DFT results

| Crystal | Space group | Method | Result |
|---|---|---|---|
| Pb3O5 | Cmce | r2SCAN meta-GGA | energy above hull 53 meV/atom; cohesive energy 3.83 eV/atom; density 9.55 g/cm³; formation energy with spin-orbit coupling -0.896 eV/atom |
| MgV2Co3Sb3 | Cc | r2SCAN meta-GGA | mean Bader basin volume (Mg) 5.5 Å³; mean Bader basin volume (V) 11.3 Å³; mean Bader basin volume (Co) 15.4 Å³; mean Bader basin volume (Sb) 24.4 Å³ |
| Tl3Ce3NpS8 | No. 166 | r2SCAN+rVV10 | other spins edge below the valence band top 0.09 eV; other spins edge above the conduction band bottom 0.62 eV |
| C6H12MnO14P2 | P-1 | r2SCAN+U+rVV10 | field gradient Vzz (Mn) 4.10 ×10²¹ V/m²; field gradient's asymmetry (Mn) 0.39; quadrupole coupling size (Mn) 32.7 MHz; highest NQR line (Mn) 9.55 MHz; field gradient Vzz (P) -5.49 ×10²¹ V/m²; field gradient's asymmetry (P) 0.88 |
| ScPdZn3 | No. 221 | r2SCAN meta-GGA | absorption of a small sphere in water (400 to 700 nm) 26 μm²/μm³; absorption of a small sphere in water (700 to 1350 nm) 4.0 μm²/μm³ |
| C11H19N3O3 | No. 1 | r2SCAN+rVV10 | energy above hull 133 meV/atom; cohesive energy 4.52 eV/atom; density 1.35 g/cm³ |
| Nb2W3Mo4 | No. 164 | r2SCAN meta-GGA | width of hyperbolic range 0.00 eV; mean interband ε2 from 800 to 2500 nm 41 |
| Y3SnSe6 | Cmc21 | r2SCAN+rVV10 | states at the Fermi level 0.16 per eV per atom |